Computed values

r²SCAN predicts that orthorhombic ErMn4Fe2Sn6 [Cmm2] has a shear modulus of 58 GPa and a Young's modulus of 139 GPa.